Calculated properties

With DFT (r2SCAN), we obtain for Cu at an Ta site in a-Ta₄N (arithmetic mean over sites) (remark: not checked against measurements; a learned potential made the glass; sites were chosen for an easy hop of the host's atom) a migration energy for exchange with a neighbouring Ta vacancy of 0.56 eV.

Calculations on Mo at an Ta site in a-Ta₃₆Si₁₄N₅₀ (arithmetic mean over sites) with DFT (r2SCAN) (remark: not checked against measurements; a learned potential made the glass; the electronic state varies in some hops; only 1 site gave a value; sites were chosen for an easy hop of the host's atom) yield a migration energy for exchange with a neighbouring Ta vacancy of 1.18 eV and an activation energy offset from tantalum self-diffusion by vacancy hopping (migration energy difference minus vacancy binding energy) of 1.00 eV.

Calculations on Ru on Ta's site in amorphous Ru50Ta50 (mean over sites) with PBEsol on r2SCAN geometries (remark: not checked against measurements; a learned potential made the glass; only 2 sites gave a value; sites were chosen for an easy hop of the host's atom) yield a migration energy for exchange with a neighbouring Ta vacancy of 1.60 eV.

With PBEsol on r2SCAN geometries, we obtain for P on Ta's site in amorphous Ta36Si14N50 (mean over sites) (remark: not checked against measurements; a learned potential made the glass; only 1 site gave a value; sites were chosen for an easy hop of the host's atom) a migration energy for exchange with a neighbouring Ta vacancy of 1.41 eV.